Calculated properties

When IrBi3 (Pnma) is calculated with r²SCAN, the enthalpy of formation is 0.02 eV atom⁻¹.
When Rb2AgTbCl6 (Fm-3m) is calculated with r2SCAN+rVV10, the enthalpy of formation is -2.17 eV atom⁻¹.
When Bi2CoFeO6 (R3) is calculated with r²SCAN, the enthalpy of formation is -1.35 eV atom⁻¹.
When defect chalcopyrite CdGa2Se4 is calculated with r²SCAN, the enthalpy of formation is -0.75 eV atom⁻¹.
When orthorhombic CrVO4 (Cmcm) is calculated with r2SCAN+U, the enthalpy of formation is -2.37 eV atom⁻¹.
We ran r²SCAN on NiAs-type VP (P6_3/mmc) and found that its enthalpy of formation is -0.92 eV atom⁻¹. In experiments on it, the formation enthalpy is -255.2 kJ/mol, or -1.322 eV/atom (298 K, relative to red phosphorus).
When K3Ag2 (C2/c) is calculated with revTPSS, the enthalpy of formation is 0.20 eV atom⁻¹.
We ran r²SCAN on Y3Se2S2 (C2/m) and found that its enthalpy of formation is -2.28 eV atom⁻¹.
When Ti3W2 (P4_2/mnm) is calculated with r2SCAN+rVV10, the enthalpy of formation is 0.11 eV atom⁻¹.
When ScPtGe (Pnma) is calculated with r2SCAN+rVV10, the enthalpy of formation is -1.15 eV atom⁻¹.
We ran rev-vdW-DF2 on Cs2Li2As (I4/mmm) and found that its enthalpy of formation is -0.38 eV atom⁻¹.
When LiSr2Tl3 (Cm) is calculated with r²SCAN, the enthalpy of formation is -0.42 eV atom⁻¹.
We ran HSE06 on BiCd4O(BO3)3 (Cm) and found that its enthalpy of formation is -1.73 eV atom⁻¹.
When AgCd2InSe4 (I-42m) is calculated with r2SCAN+rVV10, the enthalpy of formation is -0.61 eV atom⁻¹.
We ran HSE06 on SrCa3SiN4 (I41/a) and found that its enthalpy of formation is -0.99 eV atom⁻¹.
When RhSbO4 (I41md) is calculated with r2SCAN+U, the enthalpy of formation is -1.40 eV atom⁻¹.
We ran r²SCAN on Y2O2(O2) (C2/m) and found that its enthalpy of formation is -3.23 eV atom⁻¹.
When Cu2ZnSiSe2S2 (C2) is calculated with HSE06, the enthalpy of formation is -0.62 eV atom⁻¹.
We ran r²SCAN on Ruddlesden–Popper Gd2Ti2O5S2 and found that its enthalpy of formation is -3.17 eV atom⁻¹.
When TiV2O4 (Fd-3m) is calculated with r²SCAN, the enthalpy of formation is -2.77 eV atom⁻¹.
When melilite-type Sr2MgSi2O7 is calculated with r2SCAN+rVV10, the enthalpy of formation is -3.29 eV atom⁻¹. Experimentally, it has a formation enthalpy of -3.3309 eV/atom (298 K).
We ran r²SCAN on Sc2CoCuSn2 (P3m1) and found that its enthalpy of formation is -0.50 eV atom⁻¹.
When Fe3Co4Ga (R-3m) is calculated with r²SCAN, the enthalpy of formation is -0.25 eV atom⁻¹.
When Mg7Pd2Ga2 (C2/m) is calculated with r²SCAN, the enthalpy of formation is -0.38 eV atom⁻¹.